First-principles data

Task: estimate the transition-state theory on HSE06-D3(BJ)//r²SCAN+rVV10 result for the reaction OH* + PhSH → SPh* + H2O (PhSH = benzenethiol) on methylated a-SiO₂ slab modeling SiOCH, bearing 2.8 Si-CH₃ groups and 1.4 OH groups per nm² (surface cell area 1.45 nm², p = 10 Pa) (remark: r2SCAN+rVV10 missed its lab check on sticking probabilities; one patch of a glass that a learned potential made; the slab may have a lower form).
Answer: k_B T² d ln k/dT for the reaction from the adsorbed state at 250 °C 1.85 eV, common logarithm of the forward reaction rate coefficient (per second, from the adsorbed state) at 250 °C -6.1, log10(k_−1/s⁻¹) for the reverse step at 250 °C 3.1 and decadic logarithm of the reaction probability per incident molecule at 250 °C -14.8

Task: estimate the r²SCAN with semicore states result for an O atom (bonded to 2 In and 1 Ga at 1.89 to 2.07 Å) in a-In–Ga–Zn–O with cation ratio In:Ga:Zn = 2:1:3 (melt-quench model no. 2, without defects) (remark: such values missed their lab check; a learned potential made the glass).
Answer: ¹⁷O QCC (C_Q) 4.54 MHz

Q: What does r²SCAN+rVV10 give for the reaction BH3(g) → BH2* + H* (dissociative adsorption) at the two atoms of one dimer (bare Si and bare Si) on clean Si(001)-2×1, with one Ga atom in the nearest like top site that isn't bonded to the site (2.36 nm² cell)?
A: The d(B-Si) of the new bond, product is 1.94 Å and the d(H-Si) of the new bond, product is 1.50 Å.

Q: What does r²SCAN+rVV10 on rescaled rev-vdW-DF2 geometries give for a substitutional C atom in the topmost atomic layer of the stepped Ru(101̄5) surface (structural relaxation displaces carbon from the site) (remark: the same calculation in rev-vdW-DF2 missed its lab check on pure metals)?
A: The substitution energy of C for Ru (C referenced to gas-phase CH₄ minus 2 H₂, Ru to solid Ru) is 2.15 eV and the segregation energy relative to the equivalent site 3.9 Å below the surface (negative if this site is favored) is -2.35 eV.

Task: estimate the ωB97M-V//ωB97X-D3(BJ) result for the gas-phase ion-pair formation e⁻ + Zr(NH2)(NMe2) → Zr(NH2)⁺ + NMe2⁻ + e⁻ (remark: not checked against measurements; a ground state's spin is unsure; spin-contaminated).
Answer: minimum energy thermochemically required for the reaction at 0 K 9.31 eV

Q: What does ωB97M-V//r²SCAN+rVV10 give for the reaction Zn(hfac)* + Hhfac(g) → Zn(hfac)2* + H* (on O) at a top Zn atom (originally bonded to 3 O) on bare wurtzite ZnO(10-10) (1.34 nm² cell) (remark: not checked against measurements; a state may be metastable; crowded by its periodic images)?
A: The energy of reaction for ligand uptake is -1.85 eV.

Task: estimate the scalar-relativistic r²SCAN result for the carbon–molybdenum neutral-atom pair in isolation (lowest state identified, spin-unrestricted SCF).
Answer: net number of unpaired electrons at 0.125 Å 0.00, net number of unpaired electrons at 0.15 Å 0.00, net number of unpaired electrons at 0.2 Å 0.00, net number of unpaired electrons at 0.25 Å 0.00, net number of unpaired electrons at 0.3 Å 0.00 and net number of unpaired electrons at 0.35 Å 0.00

Task: estimate the r²SCAN ΔSCF on r²SCAN+rVV10 geometries result for a Si atom (in C4H13N2Si; bonded to H and 2 N, and to Si of the surface) of the adsorbed product of the step Si-H* + SiH(NMe2)3 → Si-SiH(NMe2)2* + HNMe2 on 2×1-reconstructed Si(100) slab with both atoms of every dimer singly H-terminated (at a coverage of 0.85/nm²) (remark: not checked against measurements; the product may have lower forms).
Answer: core-level Si 2p3/2 binding-energy shift (relative to Si bonded to H and 3 N in gaseous SiH(NMe2)3) -1.18 eV, initial-state part of the Si 2p3/2 shift (relative to Si bonded to H and 3 N in gaseous SiH(NMe2)3) 0.71 eV and final-state (screening) part of the Si 2p3/2 shift (relative to Si bonded to H and 3 N in gaseous SiH(NMe2)3) -1.89 eV